1. Ga-Zn-O in the amorphous phase (Ga:Zn at. ratio 5:1), Ga atom (bonded to 5 O; 3.51 Å from the defect) at an O vacancy holding one H (charge -1; as H on metal; the missing O was bonded to 3 Ga; nearest metals Ga at 1.6 Å, Ga at 1.7 Å, Ga at 2.1 Å, Ga at 3.2 Å and Ga at 3.6 Å): LAK on r²SCAN geometries (remark: such values missed their lab check; a learned potential made the glass; metals trap two of the electrons) gallium-71 quadrupolar coupling C_Q 22.2 MHz
2. amorphous Ga-Zn oxide (Ga:Zn = 2:1), Ga atom (bonded to 5 O; to 4 O without the defect; 2.98 Å from the defect) at interstitial H (charge -1; as a hydroxyl; nearest metals Ga at 2.4 Å, Ga at 2.4 Å, Ga at 2.6 Å, Ga at 2.9 Å and Ga at 3.0 Å): r2SCAN (remark: such values missed their lab check; a learned potential made the glass; metals trap two of the electrons; includes a lasting rearrangement of the glass) gallium-71 quadrupolar coupling C_Q -20.0 MHz, EFG asymmetry parameter η 0.26
3. amorphous form of Ga2O3, Ga atom (bonded to 5 O at 1.89 to 2.16 Å) (the lower in coupling of 2 such), defect-free, quenched sample 6: HSE06 on r²SCAN geometries (remark: such values missed their lab check; a learned potential made the glass) gallium-71 quadrupolar coupling C_Q -18.0 MHz
4. amorphous In-Ga oxide (In:Ga = 1:5), Ga atom (bonded to 4 O; 2.99 Å from the defect) at an O vacancy (charge +2; the missing O was bonded to 3 Ga; nearest metals Ga at 2.1 Å, Ga at 2.4 Å, Ga at 3.0 Å, Ga at 3.1 Å and Ga at 3.6 Å): r2SCAN (remark: such values missed their lab check; a learned potential made the glass; includes a lasting rearrangement of the glass) gallium-71 quadrupolar coupling C_Q -34.0 MHz, EFG asymmetry parameter η 0.76